Calculated properties

With mTASK, we obtain for GaAl3Hg2Se4 (Cm) (remark: doubtful) an average electron effective mass of 0.47 mₑ.